crystal  symmetry  case  functional  remark  result
ScIrO4  P21/c  interstitial Mg  DFT-r2SCAN  -  volume occupied by a single inserted Mg atom 8.9 Å^3; ΔM_tot of the cell on adding one Mg atom 1.93 Bohr magnetons
rocksalt indium phosphide  -  Mg(i)  DFT-r2SCAN  -  volume occupied by a single inserted Mg atom 26.7 Å^3; ΔM_tot of the cell on adding one Mg atom 0.00 Bohr magnetons
monoclinic InIr2O6  P21/m  Mg(i)  SCAN  -  volume occupied by a single inserted Mg atom 8.2 Å^3; ΔM_tot of the cell on adding one Mg atom 0.22 Bohr magnetons
CeMn2Ge4O12  P4/nbm  interstitial Mg  r2SCAN+U  with one Mn atom pushed out of its site  volume occupied by a single inserted Mg atom 7.0 Å^3